Relaxed structures from a DFT study of these cases:
- C on O's site with added H near the interface of amorphous HfO2 on amorphous In3GaZn2O8
- C on O's site near the interface of amorphous HfO2 on amorphous In3GaZn2O8

They can include metastable forms and reference structures, such as a clean host or a free molecule. Learned potentials proposed many of the starting structures, and made any amorphous part.

A periodic cell (CGa10HHf40In30O159Zn20, charge +7), relaxed in r2SCAN:
261
Lattice="11 0 0 0 11 0 0 0 26.6804" pbc="T T T"
In 1.771 9.244 0.322
O 4.412 5.713 0.366
O 5.127 10.985 0.547
Ga 0.856 4.083 0.734
O 10.488 5.395 0.849
O 3.523 8.249 0.761
In 9.676 1.811 0.961
Zn 5.09 1.858 1.111
O 0.387 7.763 1.185
O 7.049 5.327 1.416
O 7.471 9.656 1.501
Zn 6.968 7.436 1.568
In 9.698 9.369 1.826
O 0.603 2.626 1.902
O 0.771 10.192 1.941
O 1.968 5.056 1.965
In 4.884 9.52 2.023
In 1.898 0.961 2.067
In 3.694 6.505 2.129
O 8.835 7.409 2.199
Zn 7.257 0.402 2.316
In 8.909 5.205 2.325
O 9.284 0.382 2.462
O 3.606 2.142 2.465
O 6.433 2.281 2.516
Zn 5.943 4.151 2.456
Ga 0.77 6.435 2.459
O 9.168 3.158 2.779
O 5.392 7.625 2.829
O 3.18 10.422 3.017
Zn 3.039 3.798 3.26
O 2.151 7.288 3.388
O 4.611 5.029 3.528
O 5.83 10.7 3.617
O 10.583 5.725 3.665
In 1.623 9.227 3.763
Zn 4.308 0.887 3.884
Zn 7.742 2.44 3.942
In 0.013 3.462 3.955
O 10.404 9.146 4.005
O 0.787 1.324 4.202
O 7.898 5.573 4.247
In 9.188 7.394 4.442
In 10.027 0.204 4.453
In 5.801 6.582 4.685
O 1.906 3.862 4.826
O 8.065 0.691 4.903
O 7.278 8.061 5.047
In 6.689 9.944 5.379
O 3.639 1.319 5.612
O 7.065 3.085 5.685
O 9.793 3.609 5.685
Ga 8.106 4.635 5.84
O 3.937 6.986 5.875
O 1.958 9.374 5.851
In 1.639 1.255 6.14
In 2.69 5.31 6.068
O 6.365 5.487 6.391
O 10.002 7.71 6.375
O 10.752 0.162 6.481
Ga 3.425 8.566 6.657
Zn 0.172 9.198 6.657
O 4.891 9.732 6.678
Zn 5.478 3.576 6.822
In 7.769 1.445 6.86
Ga 4.361 0.475 7.087
O 7.71 10.371 7.199
O 1.072 5.622 7.331
O 5.743 1.558 7.546
In 10.746 4.032 7.528
O 3.749 4.183 7.452
O 8.844 5.191 7.585
O 0.895 2.335 7.844
Ga 9.289 7.001 7.842
O 2.816 0.448 8.096
Zn 6.381 6.277 8.059
O 9.037 2.18 8.319
O 2.901 8.264 8.493
In 10.48 0.649 8.563
O 0.239 9.581 8.612
O 6.214 3.941 8.722
O 7.744 7.585 8.66
Zn 1.492 6.793 8.753
In 7.211 9.598 9.003
Zn 2.208 2.138 9.27
In 8.172 3.913 9.325
O 10.522 7.083 9.316
In 4.247 4.572 9.447
Zn 5.823 1.993 9.504
In 2.122 10.06 9.528
O 5.424 6.323 9.72
O 10.217 4.338 9.808
O 9.117 10.408 9.949
O 4.001 2.51 9.988
O 6.324 0.19 10.079
Ga 10.31 8.888 10.134
O 0.91 0.764 10.247
O 2.718 6.097 10.167
In 4.074 7.787 10.368
O 6.048 8.778 10.689
O 7.426 2.598 10.781
Ga 9.82 6.088 10.8
O 8.077 5.357 11.037
O 3.605 9.765 11.006
O 1.783 3.229 11.089
O 0.89 9.001 11.17
In 8.079 0.709 11.285
In 6.921 7.019 11.292
O 9.123 7.88 11.309
Ga 5.31 10.412 11.548
In 10.817 3.363 11.559
In 2.144 5.174 11.924
Zn 0.581 0.245 12.074
In 3.535 2.207 12.062
O 0.027 5.579 12.114
O 4.014 4.265 12.175
O 9.897 1.58 12.318
Zn 7.261 3.717 12.295
O 5.303 1.159 12.383
O 4.941 6.969 12.432
O 7.421 10.31 12.696
O 9.196 3.6 13.011
In 0.956 8.444 13.149
In 8.861 8.812 13.197
O 2.136 1.011 13.32
Ga 4.874 5.366 13.329
O 10.543 10.1 13.316
O 7.893 1.841 13.428
C 9.174 2.268 13.413
O 2.081 6.564 13.573
O 7.359 7.454 13.641
O 4.976 10.021 13.568
O 1.013 3.812 13.737
O 6.403 4.467 13.772
Zn 5.584 8.236 13.825
O 10.346 7.435 14.075
Hf 6.406 0.489 14.215
H 9.082 4.506 14.158
Hf 0.233 5.646 14.34
Zn 3.225 10.529 14.269
O 9.863 2.093 14.595
O 2.153 8.855 14.807
Hf 1.131 2.139 14.895
O 5.142 1.947 15.035
O 9.314 5.035 15.016
Zn 9.922 10.981 14.978
O 4.183 5.317 15.072
Zn 7.819 6.543 15.273
O 8.118 10.877 15.368
Hf 3.068 7.039 15.466
O 4.859 7.99 15.614
O 0.625 0.272 15.721
Hf 5.708 3.851 15.718
O 2.697 2.344 16.033
O 1.27 6.026 16.045
O 7.423 2.545 16.217
O 5.909 10.803 16.194
O 3.205 10.718 16.258
O 6.877 5.306 16.435
O 0.32 3.295 16.516
Hf 9.215 3.446 16.515
Hf 1.508 9.813 16.794
Hf 4.429 1.184 16.868
O 7.716 7.842 16.875
Hf 7.744 0.686 17.242
Hf 5.854 8.871 17.156
O 10.863 8.294 17.326
O 4.704 3.355 17.362
O 2.626 7.883 17.357
O 9.529 10.666 17.662
Hf 2.061 3.201 17.773
O 9.048 4.757 17.918
Hf 0.938 6.718 17.99
O 9.261 2.079 18.081
Hf 7.145 6.004 18.333
Hf 9.074 8.748 18.301
O 6.007 1.201 18.352
O 5.47 7.333 18.428
O 4.593 9.818 18.501
O 7.272 9.915 18.452
O 1.37 10.713 18.548
O 3.332 1.796 18.625
O 2.076 4.999 18.646
O 0.795 2.253 18.984
Hf 10.525 0.544 19.244
O 6.159 4.707 19.281
O 8.443 7.152 19.444
Hf 5.309 2.95 19.495
Hf 10.089 3.665 19.52
O 10.792 5.816 19.486
Hf 3.811 8.12 19.531
O 1.641 7.644 19.729
O 10.133 9.417 19.915
Hf 5.965 10.674 20.041
Hf 2.573 0.651 20.177
O 6.897 2.387 20.521
O 9.835 1.929 20.649
O 8.669 4.512 20.585
O 3.703 6.41 20.611
O 4.568 0.991 20.72
Hf 1.609 5.65 20.735
O 2.767 9.685 20.762
O 5.132 8.986 20.931
O 0.652 0.18 21.01
O 4.357 3.651 21.15
O 0.459 3.955 21.087
Hf 9.358 6.319 21.182
Hf 0.741 9.059 21.251
O 7.437 10.577 21.315
O 2.316 1.922 21.742
O 0.208 6.94 21.823
Hf 7.566 3.44 22.023
O 8.116 7.58 22.09
Hf 0.302 2.065 22.175
Hf 4.495 5.46 22.282
O 6.497 5.165 22.394
O 2.334 5.573 22.578
Hf 4.205 2.136 22.706
Hf 3.962 9.127 22.691
Hf 8.258 9.495 22.69
O 2.026 8.545 22.842
O 10.287 9.357 22.785
O 8.951 5.29 23.011
O 4.256 0.033 23.138
O 6.272 2.318 23.231
O 9.039 2.548 23.231
O 4.831 7.332 23.259
O 0.65 0.624 23.745
O 4.127 4.02 23.659
O 0.542 3.207 23.832
Hf 7.344 6.551 23.833
Hf 1.484 6.843 23.871
O 7.305 8.604 24.264
O 8.69 10.868 24.258
Hf 9.813 4.153 24.533
O 3.278 1.82 24.593
Hf 7.596 1.649 24.691
Hf 10.564 10.206 24.736
O 0.033 5.867 24.849
O 6.2 0.156 24.941
O 3.842 9.171 24.877
O 5.844 5.789 25.013
O 2.895 6.271 25.091
Hf 4.192 0.104 25.314
Hf 1.251 1.846 25.316
O 0.661 8.446 25.267
O 8.075 3.509 25.393
O 8.534 6.255 25.468
Hf 3.906 4.283 25.641
Hf 4.587 7.355 25.658
Hf 7.337 9.854 26.121
O 10.9 0.506 26.224
O 10.637 3.085 26.186
O 2.205 3.488 26.301
Zn 6.81 4.629 26.322
Hf 10.19 7.062 26.272
O 9.338 9.057 26.262
O 5.347 3.126 26.382
O 2.441 0.287 26.529
O 7.999 0.95 26.629
O 6.138 8.236 26.617

A periodic cell (CGa10HHf40In30O159Zn20, charge +6, net moment 1 μB), relaxed in r2SCAN:
261
Lattice="11 0 0 0 11 0 0 0 26.6804" pbc="T T T"
O 7.897 0.894 0.048
In 1.736 9.235 0.261
O 4.398 5.711 0.367
O 5.097 10.994 0.54
Ga 0.859 4.072 0.73
O 3.477 8.238 0.753
In 9.66 1.813 0.935
O 10.508 5.377 0.895
Zn 5.023 1.885 1.049
O 0.389 7.779 1.163
O 7.012 5.319 1.442
Zn 6.933 7.385 1.489
O 7.446 9.589 1.511
O 8.857 7.339 1.684
In 9.715 9.354 1.777
O 0.599 2.612 1.917
O 0.752 10.197 1.926
In 1.896 0.949 2.006
O 1.961 5.055 1.96
In 4.819 9.499 1.973
Zn 7.188 0.446 2.09
In 3.67 6.498 2.124
In 8.902 5.202 2.322
O 9.205 0.342 2.416
O 3.585 2.155 2.419
Ga 0.754 6.436 2.423
O 6.412 2.283 2.457
Zn 5.899 4.14 2.451
O 9.156 3.146 2.756
O 5.395 7.617 2.784
O 3.159 10.421 3.004
Zn 3.021 3.796 3.25
O 2.127 7.3 3.364
O 4.596 5.029 3.523
O 5.84 10.728 3.475
O 10.533 5.833 3.654
In 1.586 9.229 3.734
Zn 4.305 0.893 3.821
Zn 7.714 2.42 3.898
O 10.328 9.088 3.914
In 0.009 3.38 3.959
O 0.741 1.246 4.217
O 7.925 5.605 4.231
In 9.968 0.143 4.439
In 9.257 7.356 4.572
In 5.798 6.602 4.665
O 1.869 3.918 4.771
O 8.028 0.692 4.86
O 7.323 8.093 4.873
In 6.687 9.95 5.27
O 3.591 1.348 5.516
O 7.045 3.096 5.62
O 9.798 3.594 5.656
Ga 8.102 4.626 5.824
O 3.889 6.999 5.781
O 1.913 9.438 5.829
In 2.676 5.299 6.071
In 1.608 1.02 6.154
O 6.362 5.51 6.347
O 10.624 0.111 6.491
O 10.061 7.758 6.457
O 4.854 9.737 6.466
Ga 3.404 8.566 6.607
In 7.735 1.443 6.816
Zn 5.472 3.615 6.807
Zn 0.203 9.233 6.816
Ga 4.39 0.479 6.937
O 7.564 10.371 7.149
O 1.059 5.573 7.341
O 5.711 1.592 7.472
In 10.732 3.96 7.542
O 3.757 4.23 7.475
O 8.858 5.18 7.531
O 2.858 0.355 7.942
O 0.869 2.208 7.866
Ga 9.339 6.947 7.879
Zn 6.43 6.138 8.111
O 8.985 2.242 8.232
O 2.956 8.211 8.438
In 10.381 0.69 8.611
O 7.751 7.514 8.58
O 6.26 3.981 8.664
O 0.399 9.777 8.727
Zn 1.58 6.705 8.772
In 7.188 9.49 8.961
Zn 2.339 2.065 9.108
O 10.609 7.125 9.315
Zn 5.841 1.91 9.428
In 8.172 3.913 9.4
In 4.263 4.554 9.515
In 2.371 10.002 9.54
O 10.261 4.367 9.711
O 5.487 6.254 9.791
O 9.033 10.183 9.77
O 4.057 2.511 9.894
O 6.353 0.127 10.059
Ga 10.367 8.889 10.133
O 2.736 6.085 10.245
In 4.179 7.668 10.511
O 2.04 0.748 10.614
O 10.29 1.248 10.734
O 7.347 2.509 10.738
Ga 9.91 6.076 10.803
O 6.237 8.691 10.775
O 8.203 5.353 10.986
O 1.704 3.287 11.105
O 3.8 9.609 11.059
In 8.297 0.687 11.176
O 0.915 9.122 11.213
In 10.701 3.207 11.426
In 7.032 6.92 11.421
O 9.231 7.868 11.35
Ga 5.51 10.336 11.574
Zn 0.642 0.203 11.832
In 3.305 2.007 11.87
In 2.109 5.114 12.021
O 4.044 4.151 12.053
O 10.983 5.481 12.183
Zn 6.415 2.943 12.315
O 5.295 1.254 12.442
O 5.047 6.873 12.492
O 7.414 10.515 12.685
C 9.314 3.077 13.141
O 10.383 10.388 13.146
O 8.487 2.107 13.214
In 0.97 8.568 13.194
In 8.871 8.928 13.155
Ga 4.868 5.221 13.276
O 2.172 0.878 13.396
O 2.061 6.65 13.514
O 5.032 9.96 13.548
O 6.347 4.215 13.687
O 7.445 7.523 13.7
Zn 5.617 8.132 13.912
O 1.372 3.911 14.017
O 9.372 3.985 14.029
O 10.369 7.584 14.041
Hf 6.26 0.455 14.299
Hf 0.005 5.681 14.329
Zn 3.304 10.396 14.294
H 2.118 4.085 14.617
Zn 9.77 0.415 14.776
O 2.21 8.847 14.85
O 4.149 5.254 14.991
O 5.086 1.959 15.092
Hf 1.365 1.526 15.156
O 8.008 0.135 15.36
Zn 8.02 6.677 15.387
Hf 3.031 6.961 15.411
O 10.509 2.181 15.504
O 4.802 7.992 15.633
O 0.4 10.77 15.635
Hf 5.797 3.878 15.721
O 9.633 5.627 15.794
O 1.309 5.97 15.948
O 2.843 0.121 16.128
O 5.677 10.751 16.149
O 7.493 2.692 16.205
O 2.496 2.683 16.272
Hf 9.303 3.666 16.416
O 6.758 5.482 16.354
Hf 4.364 1.268 16.931
O 7.649 7.941 16.902
Hf 1.387 9.6 16.864
Hf 5.783 8.889 17.184
Hf 7.783 0.842 17.297
O 2.522 7.801 17.343
O 4.823 3.345 17.371
O 10.803 8.223 17.387
O 0.113 4.098 17.579
O 9.45 10.66 17.699
Hf 0.765 6.462 17.887
O 9.241 2.076 18.137
Hf 1.972 3.344 18.053
O 8.592 4.593 18.093
O 5.992 1.229 18.338
Hf 7.053 5.964 18.334
Hf 8.997 8.758 18.315
O 5.315 7.379 18.422
O 4.419 9.899 18.453
O 7.182 9.961 18.458
O 1.31 10.615 18.556
O 3.356 1.893 18.704
O 2.216 5.186 18.798
O 0.85 2.07 19.11
Hf 10.453 0.523 19.283
Hf 9.987 3.664 19.432
O 5.976 4.822 19.402
O 8.314 7.159 19.448
Hf 5.277 2.989 19.502
O 10.652 5.844 19.523
Hf 3.649 8.124 19.456
O 1.485 7.654 19.711
O 10.02 9.42 19.97
Hf 5.897 10.669 20.031
Hf 2.505 0.641 20.131
O 6.856 2.421 20.528
O 4.525 0.999 20.732
O 9.787 1.931 20.683
O 8.661 4.514 20.683
O 3.602 6.558 20.726
Hf 1.512 5.738 20.764
O 2.699 9.668 20.763
O 5.062 9.006 20.883
O 0.608 0.155 21.032
O 0.481 3.949 21.004
O 4.282 3.661 21.163
Hf 9.268 6.344 21.154
Hf 0.682 9.045 21.221
O 7.357 10.618 21.33
O 2.286 1.896 21.729
O 0.102 6.951 21.889
Hf 7.512 3.469 22.027
Hf 0.296 2.103 22.102
O 8.019 7.607 22.095
Hf 4.415 5.458 22.262
O 6.421 5.175 22.411
O 2.256 5.586 22.615
Hf 3.897 9.098 22.626
Hf 4.151 2.119 22.674
Hf 8.193 9.521 22.675
O 1.954 8.534 22.844
O 10.204 9.383 22.797
O 8.866 5.327 23.069
O 4.208 10.994 23.124
O 6.204 2.337 23.267
O 8.906 2.578 23.3
O 4.809 7.343 23.295
O 0.594 0.645 23.732
O 4.051 4.018 23.654
O 0.451 3.223 23.807
Hf 7.266 6.561 23.81
Hf 1.379 6.851 23.891
O 7.252 8.625 24.274
O 8.601 10.895 24.294
O 3.216 1.792 24.558
Hf 9.747 4.167 24.55
Hf 7.502 1.698 24.707
Hf 10.508 10.224 24.703
O 6.138 0.161 24.931
O 10.941 5.878 24.912
O 3.751 9.164 24.882
O 5.775 5.777 25.016
O 2.829 6.291 25.116
Hf 4.134 0.089 25.274
Hf 1.198 1.865 25.273
O 0.584 8.47 25.264
O 8.086 3.464 25.549
O 8.414 6.246 25.503
Hf 3.889 4.293 25.622
Hf 4.514 7.356 25.621
Hf 7.295 9.85 26.037
O 10.853 0.534 26.217
O 10.635 3.099 26.196
O 9.292 9.111 26.238
O 5.345 3.109 26.31
O 2.202 3.472 26.295
Zn 6.795 4.677 26.314
Hf 10.048 7.073 26.347
O 2.405 0.288 26.53
O 6.077 8.279 26.623

A periodic cell (CGa10HHf40In30O159Zn20, charge +6, net moment 1 μB), relaxed in r2SCAN:
261
Lattice="11 0 0 0 11 0 0 0 26.6804" pbc="T T T"
O 4.403 5.712 0.349
In 1.752 9.235 0.295
O 5.099 10.992 0.528
Ga 0.842 4.081 0.722
O 3.499 8.242 0.745
O 10.471 5.386 0.841
In 9.656 1.811 0.932
Zn 5.055 1.868 1.071
O 0.378 7.75 1.17
O 7.031 5.329 1.402
Zn 6.952 7.435 1.549
O 7.456 9.637 1.476
In 9.675 9.357 1.801
O 0.598 2.62 1.898
O 1.955 5.063 1.939
O 0.747 10.177 1.916
In 1.877 0.942 2.035
In 4.858 9.509 1.982
In 3.675 6.506 2.11
Zn 7.232 0.419 2.211
O 8.824 7.394 2.164
In 8.893 5.197 2.307
O 9.264 0.373 2.424
O 3.577 2.142 2.421
Zn 5.92 4.155 2.429
O 6.401 2.284 2.473
Ga 0.753 6.428 2.451
O 9.152 3.146 2.736
O 5.374 7.624 2.816
O 3.155 10.409 2.994
Zn 3.021 3.796 3.228
O 2.131 7.285 3.383
O 4.591 5.027 3.506
O 5.811 10.704 3.544
O 10.563 5.721 3.657
In 1.594 9.221 3.742
Zn 4.298 0.896 3.821
Zn 7.719 2.432 3.888
In 0.007 3.413 3.926
O 10.382 9.119 3.976
O 0.772 1.256 4.197
O 7.883 5.556 4.229
In 9.979 0.175 4.414
In 9.196 7.367 4.436
In 5.781 6.571 4.667
O 8.026 0.691 4.844
O 1.877 3.893 4.769
O 7.283 8.031 5.016
In 6.679 9.918 5.271
O 3.611 1.278 5.553
O 7.006 3.082 5.62
O 9.762 3.55 5.627
Ga 8.077 4.606 5.81
O 3.897 6.977 5.846
O 1.935 9.425 5.862
In 2.663 5.295 6.044
In 1.619 0.957 6.117
O 6.335 5.469 6.37
O 10 7.697 6.399
O 10.64 0.08 6.456
O 4.898 9.665 6.627
Ga 3.398 8.537 6.674
Zn 0.157 9.169 6.729
In 7.691 1.442 6.791
Zn 5.438 3.59 6.808
Ga 4.421 0.428 6.971
O 7.594 10.373 7.122
O 1.052 5.553 7.336
In 10.755 3.932 7.442
O 5.688 1.596 7.526
O 3.701 4.168 7.459
O 8.858 5.133 7.544
Ga 9.279 6.934 7.842
O 0.848 2.17 7.874
O 2.871 0.303 7.968
Zn 6.338 6.199 8.073
O 8.975 2.225 8.212
In 10.315 0.618 8.526
O 2.903 8.171 8.515
O 7.713 7.481 8.645
O 6.197 3.961 8.716
O 0.345 9.733 8.684
Zn 1.508 6.679 8.794
Zn 2.43 1.989 8.946
In 7.058 9.487 8.874
In 8.171 3.916 9.295
O 10.535 7.079 9.315
Zn 5.787 2.016 9.502
In 4.198 4.602 9.464
In 2.287 10.005 9.562
O 8.945 10.135 9.696
O 10.303 4.386 9.754
O 5.408 6.3 9.757
O 3.935 2.588 9.942
O 6.25 0.162 9.984
Ga 10.283 8.851 10.067
O 2.615 5.971 10.303
In 4.055 7.65 10.536
O 1.952 0.853 10.616
O 10.177 1.165 10.746
O 6.116 8.748 10.716
O 7.424 2.586 10.769
Ga 9.894 6.051 10.859
In 8.121 0.651 11.02
O 8.136 5.312 11.039
O 3.657 9.595 11.137
In 10.875 3.035 11.157
O 0.829 9.114 11.161
In 7.005 7.007 11.312
O 9.184 7.839 11.353
Ga 5.374 10.355 11.55
Zn 0.572 0.135 11.762
In 3.426 1.938 11.925
O 3.928 4.142 12.132
In 2.061 5.068 12.16
Zn 7.361 3.759 12.26
O 10.991 5.574 12.277
O 5.307 1.101 12.356
O 1.487 2.933 12.372
O 5.013 6.884 12.454
O 7.529 10.502 12.643
O 9.479 3.399 12.814
In 8.881 8.957 13.144
In 1.025 8.61 13.153
O 10.558 10.342 13.248
Ga 4.841 5.237 13.256
O 2.456 0.794 13.529
O 7.992 2.005 13.584
O 2.086 6.7 13.555
O 7.45 7.509 13.631
O 5.151 9.95 13.601
C 9.149 2.508 13.667
O 6.409 4.423 13.731
Zn 5.638 8.123 13.872
Hf 6.393 0.531 14.203
O 10.364 7.75 14.151
Hf 10.993 5.889 14.382
Zn 3.451 10.373 14.423
O 1.228 4.123 14.511
Hf 1.317 1.968 14.611
O 9.998 2.192 14.613
O 2.155 8.903 14.868
Zn 9.928 0.02 15.017
O 5.116 1.974 15.034
O 4.121 5.301 15.007
H 1.942 4.394 15.104
O 9.34 5.212 15.203
Zn 7.843 6.597 15.298
O 8.118 10.977 15.355
Hf 3.044 7.069 15.454
O 4.834 8.03 15.629
O 0.636 0.356 15.716
Hf 5.711 3.883 15.705
O 1.234 6.196 16.03
O 2.506 2.429 16.091
O 7.424 2.641 16.228
O 5.886 10.85 16.176
O 6.784 5.399 16.428
O 3.183 10.755 16.359
Hf 9.136 3.71 16.602
Hf 1.468 9.833 16.82
Hf 4.417 1.238 16.891
O 7.666 7.907 16.887
Hf 5.825 8.951 17.17
Hf 7.765 0.774 17.253
O 4.696 3.387 17.335
O 0.077 3.786 17.31
O 2.611 7.942 17.391
O 10.832 8.3 17.363
O 9.538 10.671 17.631
Hf 1.982 3.252 17.879
Hf 0.925 6.715 17.993
O 9.215 2.081 18.106
O 8.719 4.778 18.104
O 5.995 1.26 18.336
Hf 9.038 8.769 18.303
Hf 7.027 6.063 18.361
O 5.386 7.411 18.423
O 4.584 9.899 18.529
O 7.263 9.99 18.455
O 3.343 1.847 18.645
O 1.334 10.673 18.583
O 2.172 5.069 18.712
O 0.869 2.132 19.128
Hf 10.476 0.529 19.28
Hf 10.124 3.659 19.449
O 6.034 4.794 19.353
Hf 5.259 2.995 19.492
O 10.758 5.829 19.461
O 8.378 7.181 19.452
Hf 3.752 8.184 19.518
O 1.591 7.675 19.744
O 10.072 9.441 19.938
Hf 5.948 10.737 20.052
Hf 2.522 0.694 20.167
O 6.846 2.407 20.508
O 8.723 4.484 20.629
O 4.535 1.034 20.727
O 9.809 1.947 20.65
Hf 1.595 5.681 20.74
O 3.682 6.512 20.657
O 2.739 9.718 20.771
O 5.118 9.043 20.932
O 0.612 0.172 21.043
O 0.484 3.96 21.048
O 4.291 3.678 21.148
Hf 9.332 6.314 21.153
Hf 0.719 9.07 21.25
O 7.428 10.612 21.326
O 2.289 1.921 21.765
O 0.174 6.935 21.83
Hf 7.563 3.444 21.997
O 8.089 7.578 22.083
Hf 0.278 2.084 22.155
Hf 4.484 5.478 22.267
O 6.485 5.163 22.378
O 2.322 5.581 22.582
Hf 4.182 2.15 22.694
Hf 3.94 9.138 22.668
Hf 8.239 9.493 22.676
O 1.999 8.548 22.834
O 10.262 9.352 22.792
O 8.931 5.309 23.028
O 4.233 0.039 23.131
O 6.253 2.324 23.224
O 9.013 2.552 23.235
O 4.821 7.347 23.269
O 4.113 4.035 23.649
O 0.619 0.634 23.74
O 0.515 3.22 23.82
Hf 7.332 6.55 23.82
Hf 1.455 6.848 23.861
O 7.295 8.603 24.26
O 8.662 10.869 24.256
Hf 9.789 4.156 24.527
O 3.258 1.828 24.583
Hf 7.566 1.655 24.677
Hf 10.54 10.211 24.724
O 0.01 5.869 24.85
O 6.178 0.151 24.925
O 3.809 9.176 24.868
O 5.825 5.787 24.995
O 2.867 6.278 25.089
Hf 4.17 0.107 25.292
Hf 1.23 1.851 25.298
O 0.638 8.449 25.256
O 8.067 3.498 25.411
O 8.504 6.254 25.479
Hf 3.887 4.287 25.625
Hf 4.566 7.355 25.626
Hf 7.319 9.845 26.093
O 10.877 0.514 26.216
O 10.629 3.087 26.179
O 9.322 9.056 26.248
O 5.336 3.126 26.344
O 2.191 3.487 26.291
Zn 6.794 4.639 26.304
Hf 10.165 7.058 26.27
O 2.416 0.286 26.512
O 7.959 0.943 26.631
O 6.104 8.242 26.603
